DFT results

Formula & Space group & Case & Functional & Remark & Result \\
\hline
Rh$_{3}$Cr & #221 & Mo$_\text{Cr}$, 1/8 substitution & DFT-LDA & doubtful: it includes the strain energy of another functional's geometry & substitution energy -0.6 eV \\
Cu$_{3}$SrO$_{4}$ & #123 & - & r²SCAN & - & density of states within about 0.4 eV of the Fermi level 0.256 states/eV per atom; spin polarisation near the Fermi level 27.79 %; largest spin moment on one atom 0.578 μB \\